DFT results

Compound	System	Functional	Remark	O 1s XPS binding energy shift (initial-state approximation) referenced to the mean of all O sites in the defect-free film [eV]	O 1s binding energy shift in the initial-state approximation, relative to the same atom without the defect [eV]
amorphous InGaZnO4	O atom (bonded to 3 In and 1 Ga; to 2 In and 1 Ga without the defect; 2.63 Å from the defect) at interstitial H (charge -1; as H on metal; nearest metals In at 1.8 Å, In at 1.8 Å, Ga at 2.7 Å, Ga at 3.1 Å and In at 3.2 Å)	r2SCAN	not checked against measurements; a learned potential made the glass; usually not the lowest form at this charge; without the cell's charged background, about 0.2 eV higher per unit of positive charge; with the core hole its sign may differ	-0.36	0.21